Calculated properties

DFT (r2SCAN) predicts that a neutral Rh vacancy in AgRhMg5 (space group P4/mmm) (28 atoms/cell) has a density of states within about 0.4 eV of the Fermi level of 0.405 states/eV per atom.
optB86b-vdW predicts that In substituting for W in WAl5 (space group P6322) (1 in 8) has a density of states within about 0.4 eV of the Fermi level of 0.288 states/eV per atom.
DFT (PBEsol) predicts that LaC8 (10-11) (space group P6/mmm) (d_slab = 9.5 Å) has a work function of 1.99 eV.
DFT (PBEsol) gives a (010) film of Ca2PbSnO6 (about 12 Å thick (on the ordered crystal's own axes), with Se for the outermost O) a calculated smallest direct gap of 0.815 eV.
DFT (PBEsol) gives CoMg4 (001) (space group C2/c) (d_slab = 11.7 Å) a work function of 3.31 eV.
HSE06+D3 gives a two-dimensional structure of ordered W0.5Mo0.5S0.5Se1.5 (space group P2/m) (2-layer slab) a mean distance to the nearest neighbour of 2.450 Å, a height between the outermost atoms of 9.975 Å and a mean spacing of the layers of 6.570 Å.
hybrid DFT (HSE06) predicts that a neutral Ti vacancy in ordered Zr0.75Ti0.25N (space group P-1) (32 atoms/cell) has a density of states within about 0.4 eV of the Fermi level of 0.256 states/eV per atom.
vdW-DF2 predicts that GaZn2PN4 (100) (space group I-4) (d_slab = 4.5 Å) (remark: doubtful: it includes the strain energy of another functional's geometry) has a surface energy of 2.19 J/m².
r2SCAN+D3(BJ)-ATM predicts that Sn2PdMg2 (001) (space group I41/amd) (d_slab = 19.6 Å) has a density of states within about 0.2 eV of the Fermi level of 0.312 states/eV per atom.
SOGGA gives a Mo-on-Cu substitution in cubic copper nitride (sublattice concentration 1/24) (remark: doubtful: the moment doesn't fit the electron count, so bands are partly filled on this k-mesh) a net spin moment of the cell of 1.432 μB and a largest spin moment on one atom of 0.905 μB.
DFT (r2SCAN) gives neutral C in an interstitial position in Pd2V3 (space group I4/mmm) (25 atoms/cell) a density of states within about 0.4 eV of the Fermi level of 0.829 states/eV per atom.
TM gives cotunnite hafnium oxide (space group Pnma) a calculated widest gap near the Fermi level of 3.352 eV and a calculated gap between filled and empty levels of 3.352 eV. Experimentally, HfO2 (phase not stated) has a band gap of 5.5 eV (bulk).
DFT (r2SCAN) gives a neutral Zr vacancy (site 3 of 3) in Zr2S3 (space group C2/m) (S-rich limit, 30-atom supercell) a formation energy of -1.96 eV.
optPBE-vdW gives the (100) surface of BaSr2RhO5 (space group Immm) (7.6 Å film) (remark: doubtful: it includes the strain energy of another functional's geometry) a surface energy of 1.07 J/m².
SOGGA predicts that Rh3La (space group C2/m) has a density of states within about 0.4 eV of the Fermi level of 1.034 states/eV per atom.
r2SCAN+SOC predicts that InIrO4 (001) (space group P21/c) (d_slab = 5.2 Å) has an electron affinity of 5.86 eV.